Simulation summary

| Compound | Space group | System | Functional | Remark | ω_max(Γ) [cm-1] |
|---|---|---|---|---|---|
| Si3GeC6 | Cm | -0.75% biaxial strain in the (100) plane | DFT-HSE06 | without LO-TO splitting | 1007 |
| B5P2As2Sb | R3m | - | PET-MAD-S 1.6 (machine-learned potential) | without LO-TO splitting | 806 |